DFT results

We ran GGA-PBEsol on Cu substituting for Co at the coincidence interface of Si-terminated CoSi2(111) with Ta-terminated WC-type TaN(0001) (one solute atom per 0.86 nm², matched at 7:12 surface cells, rotated by 10.9°, TaN strained by -2.2% and -2.2%) (remark: the same calculation in r2SCAN missed its lab check; an idealized interface, with no sites tried inside the TaN; the conductor would break within itself first) and found that its solute-induced change in the work of separation per solute atom in the Rice-Wang model, solute on the TaN side after fracture (negative = embrittling) is 0.53 eV.

We ran rev-vdW-DF2 on interstitial C at the coincidence interface of Al-terminated θ-CuAl2(001) with two sheets of graphene (1 solute per 1.08 nm², 3:20 surface-cell coincidence, twist 15°, graphene strain 3.5% and -0.4%) (remark: the same calculation in r2SCAN missed its lab check; an idealized interface, with no sites tried inside the graphene) and found that its Rice-Wang cohesion enhancement per segregant atom on the graphene fracture face (negative values indicate embrittlement) is 4.66 eV.